Computed values

## monoclinic Si2GeO6 in C2
PBE+SOC results
mean electron effective mass: 0.57 electron masses